With r²SCAN+rVV10, we obtain for Bi2PbSe4 (R3m) a magnetic moment of 0.00 μB/atom.
Calculations on rhodium ditelluride (Pnma) with r²SCAN yield a magnetic moment of 0.00 μB/atom.
With GGA-PBEsol, we obtain for ZnCuPt2 (Fm-3m) a magnetic moment of 0.00 μB/atom.
With r²SCAN+rVV10, we obtain for Rb3NO2I2 (C2) a magnetic moment of 0.00 μB/atom.
With r²SCAN+rVV10, we obtain for CaHg2 (P6/mmm) a magnetic moment of 0.00 μB/atom.
With r²SCAN, we obtain for Y2PdPt (Fm-3m) a magnetic moment of 0.00 μB/atom.
Calculations on hexagonal Al4SiC4 with r²SCAN yield a magnetic moment of 0.00 μB/atom.
With r²SCAN, we obtain for GaIn4Pd5 (P4/mmm) a magnetic moment of 0.00 μB/atom.